Simulation summary

transition-state theory on optB88-vdW//r²SCAN+rVV10 predicts that the reaction [C6H5O]* + MoCl5 → Cl* + [C6H5O]MoCl4 at a full inhibitor layer of phenol (bound by phenol → C6H5O* + H*; 1.7 per nm²) on NH₂/NH-terminated amorphous Si₃N₄ (4.3 NH₂/nm², 4.3 NH/nm²) (1.16 nm² supercell, gas pressure 10 Pa) (remark: not checked against measurements; from a constrained structure, not a true saddle; its edge-sharing tetrahedra may be unusually reactive; one patch of a glass that a learned potential made; the slab has a lower form; with estimated vibrations) has a log10 of the net rate per site in s⁻¹, ignoring competing reactions (250 °C) of -6.3, a log10 of the net rate per site in s⁻¹, ignoring competing reactions (400 °C) of -4.5 and a log10 of the net rate per site in s⁻¹, ignoring competing reactions (550 °C) of -4.0. r²SCAN+rVV10 gives the reaction [C6H6N]* + ZrCl4 → Cl* + [C6H6N]ZrCl3 at a full inhibitor layer of aniline (bound by aniline + OH* → C6H6N* + H2O; 4.2 per nm²) on OH-terminated amorphous HfO₂ (6.7 OH nm⁻²) (1.19 nm² supercell) (remark: one patch of a glass that a learned potential made) a Bader charge of the reacting Hf atom at the transition state of 2.65 e, a Bader charge of the reacting N atom at the transition state of -1.30 e, a Bader charge of the reacting Zr atom at the transition state of 2.36 e and a Bader charge of the reacting Cl atom at the transition state of -0.69 e. transition-state theory on optB88-vdW//r²SCAN+rVV10 predicts that the reaction C7H5O2* + H* → PhCOOH at a full inhibitor layer of benzoic acid (bound by PhCOOH + OH* → C7H5O2* + H2O; 3.4 per nm²) on OH-terminated amorphous SiO₂ (4.1 OH nm⁻²) (1.45 nm² supercell) (remark: r2SCAN+rVV10 missed its lab check on layers' densities and losses; one patch of a glass that a learned potential made; the slab has a lower form; with estimated vibrations) has a Arrhenius activation energy of desorption of the gaseous product (250 °C) of 1.01 eV and a log10 of the rate constant of desorption of the gaseous product in s⁻¹ (250 °C) of 7.6. r²SCAN+rVV10 predicts that the reaction C7H18NSi* + H2 → SiMe3(NEt2) + H* at a full inhibitor layer of (diethylamino)trimethylsilane (bound by SiMe3(NEt2) → SiC7H18N* + ½ H2; 1.9 per nm²) on pristine Ru(0001) (1.57 nm² supercell) (remark: this method missed its lab check on layers' densities and losses) has a reaction energy (from the separated reactants to the adsorbed products) of -0.44 eV. r²SCAN+rVV10 gives the reaction MoO2Cl2 → MoOCl2* + O* at a full inhibitor layer of pyridine (bound by pyridine → C5H4N* + ½ H2; 5.2 per nm²) on bare cubic TaN(100), distorted (1.54 nm² cell) (remark: not checked against measurements; the ideal slab's distortion is peculiar to this cell; the reference layer relaxed to a lower form) a transition-state energy (relative to the separated reactants) of 0.42 eV, a shift of the transition-state energy by the inhibitor (inhibited less uninhibited surface, each at its best site) of 5.86 eV and a reaction energy (from the separated reactants to the adsorbed products) of -1.19 eV. transition-state theory on rev-vdW-DF2//r²SCAN+rVV10 predicts that the reaction Mo(CO)6 → Mo(CO)5* + CO* at a full inhibitor layer of trimethoxy(phenyl)silane (bound by SiPh(OMe)3 → SiC8H11O2* + CH3O*; 1.1 per nm²) on bare TiN(100) (1.78 nm² cell, gas at 10 Pa) (remark: not checked against measurements; from a constrained structure, not a true saddle; the product can fall back, so it assumes a further step that takes 1 s; with estimated vibrations) has a log10 of the net rate per site in s⁻¹, ignoring competing reactions (150 °C) of 0.9, a log10 of the net rate per site in s⁻¹, ignoring competing reactions (250 °C) of -2.3 and a log10 of the net rate per site in s⁻¹, ignoring competing reactions (350 °C) of -4.5. transition-state theory on optB88-vdW//r²SCAN+rVV10 gives the reaction HfCp2Me2 → Hf(C5H5)2Me* + Me* (HfCp2Me2 = bis(cyclopentadienyl)dimethylhafnium) at a full inhibitor layer of butanethiol (bound by BuSH → C4H9S* + ½ H2; 6.1 per nm²), less one molecule per cell, on pristine W(110) (1.48 nm² supercell, gas pressure 10 Pa) (remark: not checked against measurements; from a constrained structure, not a true saddle; the reference layer relaxed to a lower form; with estimated vibrations) a Arrhenius activation energy of the reaction from the adsorbed state (250 °C) of 4.25 eV, a log10 of the rate constant of the reaction from the adsorbed state in s⁻¹ (250 °C) of -30.9 and a log10 of the reaction probability per collision (250 °C) of -42.3. transition-state theory on r²SCAN+rVV10 gives the reaction C8H17S* + H2O → OctSH + OH* at a full inhibitor layer of 1-octanethiol (bound by OctSH → C8H17S* + ½ H2; 6.1 per nm²) on pristine Cu(111) (1.48 nm² supercell, gas pressure 10 Pa) (remark: this method missed its lab check on layers' densities and losses; a higher saddle may lie on the way; a lower path may exist) a log10 of the reverse rate constant in s⁻¹ (250 °C) of 10.2 and a log10 of the reaction probability per collision (250 °C) of -18.2. transition-state theory on HSE06-D3(BJ)//r²SCAN+rVV10 predicts that the reaction SiCl4 → SiCl3* + Cl* on bare Si0.5Ge0.5(100), with buckled dimers (p(2×2)) (1.22 nm² cell, gas at 10 Pa) (remark: r2SCAN+rVV10 missed its lab check on sticking probabilities; a lower path may exist; one random arrangement of the alloy; the saddle covers only part of the step) has a Arrhenius activation energy of the reaction from the adsorbed state (250 °C) of 0.43 eV. ωB97M-V//r²SCAN+rVV10 gives the reaction O-H* + MoO2(acac)2 → O-MoO2(acac)* + Hacac (MoO2(acac)2 = bis(acetylacetonato)dioxomolybdenum) at a full inhibitor layer of (dimethylamino)trimethylsilane (bound by SiMe3(NMe2) + H* → SiC3H9* + C2H7N; 2.7 per nm²), less one molecule per cell, on OH-terminated amorphous Al₂O₃ (7.2 OH nm⁻²) (1.11 nm² supercell) (remark: not checked against measurements; one patch of a glass that a learned potential made; the slab has a lower form) a transition-state energy (relative to the separated reactants) of -0.66 eV, a reaction energy (from the separated reactants to the adsorbed products) of -1.56 eV and a reaction energy (from the separated reactants to the separated products) of -0.72 eV. transition-state theory on ωB97M-V//r²SCAN+rVV10 predicts that the reaction O-[C3H9Si]* + Ru(EtCp)2 → O-Ru(EtCp)* + [C3H9Si]EtCp (Ru(EtCp)2 = bis(ethylcyclopentadienyl)ruthenium) at a full inhibitor layer of (dimethylamino)trimethylsilane (bound by SiMe3(NMe2) + H* → SiC3H9* + C2H7N; 2.5 per nm²), less one molecule per cell, on amorphous Si₂N₂O functionalized with NH₂ at 1.7/nm², OH at 3.4/nm² and NH at 3.4/nm² (1.18 nm² supercell, gas pressure 10 Pa) (remark: not checked against measurements; a higher saddle may lie on the way; from a constrained structure, not a true saddle; its edge-sharing tetrahedra may be unusually reactive; one patch of a glass that a learned potential made; the slab has a lower form; with estimated vibrations) has a log10 of the net rate per site in s⁻¹, ignoring competing reactions (150 °C) of -43.0, a log10 of the net rate per site in s⁻¹, ignoring competing reactions (250 °C) of -35.1 and a log10 of the net rate per site in s⁻¹, ignoring competing reactions (350 °C) of -29.7. transition-state theory on rev-vdW-DF2//r²SCAN+rVV10 predicts that (cyclopentadienyl)indium adsorbed on a full inhibitor layer of butanethiol (bound by BuSH → C4H9S* + ½ H2; 5.9 per nm²), less one molecule per cell, on bare Mo(110) (1.54 nm² cell, gas at 10 Pa) (remark: not checked against measurements; with estimated vibrations) has a log10 of the equilibrium fractional coverage by the intact molecule, ignoring reactions (250 °C) of -9.8. rev-vdW-DF2//r²SCAN+rVV10 gives the reaction [C4H9S]* + MoCl5 → Cl* + [C4H9S]MoCl4 at a full inhibitor layer of butanethiol (bound by BuSH + NH2* → C4H9S* + NH3; 3.4 per nm²) on Si(100)-(2×1), with one NH2 and one H on each dimer, and every NH2 on the same side of the row (1.18 nm² cell) (remark: not checked against measurements) a reaction energy (from the separated reactants to the adsorbed products) of -1.04 eV and a reaction energy (from the separated reactants to the separated products) of -0.36 eV. transition-state theory on optB88-vdW//r²SCAN+rVV10 gives the reaction C4H10O3P* + H2O → BuPO3H2 + OH* at a full inhibitor layer of butylphosphonic acid (bound by BuPO3H2 + OH* → PC4H10O3* + H2O; 3.4 per nm²) on amorphous MoO₃ with 4.1 OH/nm² (model of the native oxide on Mo) (1.46 nm² supercell, gas pressure 10 Pa) (remark: r2SCAN+rVV10 missed its lab check on layers' densities and losses; from a constrained structure, not a true saddle; one patch of a glass that a learned potential made; with estimated vibrations) a Arrhenius activation energy of the reaction from the adsorbed state (250 °C) of 1.33 eV, a log10 of the rate constant of the reaction from the adsorbed state in s⁻¹ (250 °C) of 1.3 and a log10 of the reaction probability per collision (250 °C) of -10.6. optB88-vdW//r²SCAN+rVV10 gives the reaction Hf(NMe2)4 → Hf(NMe2)3* + NMe2* (Hf(NMe2)4 = tetrakis(dimethylamido)hafnium) at a full inhibitor layer of butanethiol (bound by BuSH + OH* → C4H9S* + H2O; 5.5 per nm²) on (0001) facet of wurtzite-type ZnO bearing 5.6 bridging hydroxyl (OH) groups per square nanometer (1.44 nm² supercell) (remark: not checked against measurements; from a constrained structure, not a true saddle; the polar slab has an unscreened field) a transition-state energy (relative to the separated reactants) of 9.94 eV, an activation barrier (from the adsorbed state) of 10.70 eV and a shift of the transition-state energy by the inhibitor (inhibited less uninhibited surface, each at its best site) of 12.83 eV. r²SCAN+rVV10 gives the reaction O-H* + Ru(EtCp)2 → O-Ru(EtCp)* + EtCpH (Ru(EtCp)2 = bis(ethylcyclopentadienyl)ruthenium) on rutile SnO₂(110) terminated by 4.7 terminal and 4.7 bridging OH groups per nm² (1.29 nm² supercell) (remark: this method missed its lab check on barriers; sensitive to the slab's thickness) a transition-state energy (relative to the separated reactants) of 1.32 eV.